PBE+D3(BJ) run on GaInSSe (space group P3m1), 2D sheet, 4-layer stack finished: cleaving energy = 0.30 J/m²